DFT results

When an Al atom (bonded to 3 Cl, and to 3 O of the surface) of intact adsorbed Al2Cl6 on α-Al2O3 (0001) (hydroxylated, bridging OH: 15.3 nm⁻²) (coverage 0.73 per nm²) is calculated with r2SCAN ΔSCF on r2SCAN+rVV10 geometries (remark: not checked against measurements; partly dissociated, with a bond stretched by over 18%), the core-level Al 2p3/2 binding-energy shift (relative to Al bonded to 4 Cl in gaseous Al2Cl6) is -3.52 eV, the initial-state part of the Al 2p3/2 shift (relative to Al bonded to 4 Cl in gaseous Al2Cl6) is -2.67 eV and the final-state (screening) part of the Al 2p3/2 shift (relative to Al bonded to 4 Cl in gaseous Al2Cl6) is -0.85 eV. We ran PBEsol ΔSCF on r2SCAN+rVV10 geometries on a surface Al atom (bonded to 3 N, and to Si of the adsorbate; 0.1 Å above the adsorbate-free surface's top heavy atom) beside the adsorbed product of the step Si2Cl6 → SiCl3* + SiCl3* (SiCl3 = trichlorosilyl) on pristine AlN(10-10) (coverage 1.08 per nm²) (remark: its lab check passed, but had no case like this; the product may have lower forms) and found that its core-level Al 2p3/2 binding-energy shift (relative to the substrate's own line) is 1.20 eV.